Simulation summary

| Compound | Space group | Case | Functional | Lattice constant a [Å] | Lattice constant c [Å] | D_calc [g cm⁻³] | Nearest-neighbor distance averaged over all atoms [Å] | min. As–1NN distance [Å] | Longest As–X distance (X = first-shell neighbor) [Å] |
|---|---|---|---|---|---|---|---|---|---|
| ordered AlAs0.5Sb0.5 | No. 160 | -1% equibiaxial strain in (11-20) | DFT (PBE) | 4.206 | 20.55 | 3.935 | 2.525 | 2.472 | 2.551 |